[r²SCAN] K atom dissolved interstitially in amorphous Zr41Si11N48, largest-void insertion with ionic relaxation, mean of the per-site values (remark: a learned potential made the glass): electrons lost by K at the lowest-barrier hop's transition state (Bader analysis) = 0.70 e, Bader volume of K at the transition state of the easiest hop = 16.4 Å3, local magnetic moment of K at the transition state of the lowest-barrier jump = 0 Bohr magnetons, shortest interatomic distance to K at the saddle point of the minimum-barrier jump = 2.51 Å